Simulation summary

At the HSE06 on r2SCAN geometries level, an In atom (bonded to 5 O and 1 H; to 6 O without the defect; 2.06 Å from the defect) (the lower in coupling of 2 such) at an O vacancy holding two H (charge 0; as two H on metals; the missing O was bonded to 3 In and 1 Ga; nearest metals Ga at 1.7 Å, In at 2.1 Å, In at 2.3 Å, In at 2.6 Å and Zn at 3.4 Å) in a-InGaZnO4 (remark: such values missed their lab check, which had only other elements; a learned potential made the glass) shows a C_Q (e²qQ/h) of ¹¹⁵In of 90 MHz.

According to HSE06 on r2SCAN geometries, an In atom (bonded to 6 O at 2.08 to 2.54 Å) in a-In2O3 (defect-free, quenched sample 1) (remark: such values missed their lab check, which had only other elements; a learned potential made the glass; the sign means little, as η is near 1) has a C_Q (e²qQ/h) of ¹¹⁵In of 143 MHz.

At the LAK on r2SCAN geometries level, an In atom (bonded to 6 O; 2.68 Å from the defect) at interstitial H (charge -1; as a hydroxyl; nearest metals Ga at 2.3 Å, In at 2.7 Å, In at 2.7 Å, Zn at 3.1 Å and In at 3.2 Å) in amorphous In-Ga-Zn oxide (In:Ga:Zn = 3:1:2) (remark: such values missed their lab check, which had only other elements; a learned potential made the glass; metals trap two of the electrons, and in HSE06 such forms are almost never as stable as charge +1; includes a lasting rearrangement of the glass) shows a C_Q (e²qQ/h) of ¹¹⁵In of 175 MHz.

At the LAK on r2SCAN geometries level, an In atom (bonded to 6 O; 2.79 Å from the defect) at interstitial H (charge +1; as a hydroxyl; nearest metals In at 2.6 Å, Zn at 2.7 Å, In at 2.7 Å, Ga at 2.7 Å and In at 2.8 Å) in amorphous In-Ga-Zn oxide (In:Ga:Zn = 3:1:1) (remark: such values missed their lab check, which had only other elements; a learned potential made the glass) shows a C_Q (e²qQ/h) of ¹¹⁵In of -91 MHz.

According to HSE06 on r2SCAN geometries, an In atom (bonded to 6 O; 3.59 Å from the defect) at interstitial H (charge -1; as H on metal; nearest metals In at 1.8 Å, In at 2.0 Å, Ga at 2.1 Å, In at 2.6 Å and In at 3.5 Å) in a-In–Ga–Zn–O with cation ratio In:Ga:Zn = 4:2:3 (remark: such values missed their lab check, which had only other elements; a learned potential made the glass; usually not the lowest form at this charge) has a C_Q (e²qQ/h) of ¹¹⁵In of 188 MHz.

At the DFT-r2SCAN level, an In atom (neighbours O at 2.13, 2.19, 2.20, 2.23 and 2.26 Å; H at 1.92 Å; nearest metal In at 3.22 Å; 1.92 Å from the defect) at an O vacancy holding one H (charge +1; as H on metal; the missing O was bonded to 2 In, 1 Ga and 1 Zn; nearest metals In at 2.1 Å, Zn at 2.2 Å, In at 2.2 Å, Ga at 2.4 Å and In at 3.6 Å) in a-In–Ga–Zn–O with cation ratio In:Ga:Zn = 10:1:1 (remark: such values missed their lab check, which had only other elements; a learned potential made the glass) shows a C_Q (e²qQ/h) of ¹¹⁵In of 126 MHz and a quadrupole asymmetry parameter η of 0.67.